Simulation summary

Compound & Symmetry & System & Method & Result \\
\hline
scandium iridium boride (ScIr$_3$B$_2$) & P6/mmm, no. 191 & - & LDA (VWN) & DOS within ~0.4 eV of E$_F$ 0.424 states/eV per atom \\
copper aluminum gallium telluride (Cu$_2$AlGaTe$_4$) & I-4, no. 82 & 1 + 1 superlattice & HSE06 & hole effective mass (harmonic mean over directions) 0.281 mₑ \\
manganese aluminum gallium germanide (Mn$_2$Al$_4$GaGe) & P-3m1, no. 164 & 2 + 2 superlattice & PBEsol & DOS within ~0.4 eV of E$_F$ 0.686 states/eV per atom; spin polarization near the Fermi level -27.79 %; highest spin magnetic moment among all atomic sites 0.957 μB \\
TaCuNiPd intermetallic & P2$_1$/m, no. 11 & 1 + 1 superlattice & PBEsol & average volume per atom 13.4 Å³/atom \\